{"formula": "θ-Al2O3", "sg": "C2/m", "case": "neutral O vacancy (site 1 of 3), 30-atom cell, O-rich", "xc": "MACE-MPA-0 (machine-learned potential)", "formation energy [eV]": 7.1}